[HISS] HgTe (space group #194) (remark: doubtful: it relaxed to a cell whose proportions differ from the given one's by over 8%): calculated band gap Eg = 0.00 eV; vs experiment: HgTe (phase not stated): band gap 0.0 eV (zero-gap material)